First-principles data

At the binary-encounter-Bethe (BEB) theory on G0W0 levels//ωB97X-D3(BJ) level, gaseous Ru(allyl)2 (name: bis(allyl)ruthenium) (remark: not checked against measurements; a ground state's spin is unsure) shows a total ionization cross section at an incident electron energy of 8 eV of 0.272 Å², a total ionization cross section at an incident electron energy of 10 eV of 1.56 Å², a total ionization cross section at an incident electron energy of 12 eV of 3.31 Å², a total ionization cross section at an incident electron energy of 15 eV of 6.39 Å², a total ionization cross section at an incident electron energy of 20 eV of 11.7 Å² and a total ionization cross section at an incident electron energy of 30 eV of 18.9 Å². According to binary-encounter-Bethe (BEB) theory on Hartree-Fock orbitals with an ωB97M-V threshold, gaseous HfF(NH3) (name: amminefluorohafnium) (remark: not checked against measurements; its ionization threshold is unsure) has a total ionization cross section at an incident electron energy of 8 eV of 1.72 Å², a total ionization cross section at an incident electron energy of 10 eV of 3.28 Å², a total ionization cross section at an incident electron energy of 12 eV of 4.46 Å² and a total ionization cross section at an incident electron energy of 15 eV of 5.68 Å².